Crystal & Space group & Theory & Reflectance (450 nm) [%] & Reflectance (550 nm) [%] & Reflectance (633 nm) [%] & Reflectance (650 nm) [%] \\
\hline
Sc2CuIn & P4/mmm & r2SCAN & 44 & 48 & 49 & 49 \\